Calculations on lead bromide in P321, No. 150 (temperature: 300) with PET-OMAD, anharmonic (SCPH), static frequency at 300 K (on a structure that the potential relaxed and DFT didn't) yield a static SCPH frequency of the lowest zone-center optical mode at 300 K using an MLIP of -10 1/cm.
With r2SCAN+rVV10, we obtain for Tl4Sn2SiO3(PO4)2 in P21 a formation enthalpy of -1.91 eV/atom.